First-principles data

Ca and Si co-doped wurtzite AlN (8.33% and 8.33% of cation sites, respectively), (0001) film, -2% biaxial strain, one Al40Ca4Si4N48 SQS; r2SCAN+rVV10; density 3.348 g/cm³; effective polar phonon frequency (perpendicular to c) 665 cm-1; effective polar phonon frequency (along c) 601 cm-1
freestanding (001)-oriented film of θ-phase Al2O3 (C2/m, 6 cation layers thick), Miller indices referred to a 11.8 × 2.9 × 5.6 Å cell, 2×1 surface cell, 2 NH3 adsorbed per 34 Å² cell on each surface; r2SCAN+rVV10 (remark: not checked against measurements); surface energy (mean of both faces, relative to the crystal and free NH3 at 0 K) 0.57 J/m2; energy relative to the bulk α (corundum, R-3c) phase and free NH3 at 0 K 177.8 meV per cation; energy of the crystal that it was cut from relative to the bulk α (corundum, R-3c) phase 76.9 meV per cation; energy change from the bare film (per NH3 taken up, negative if favorable) -2.304 eV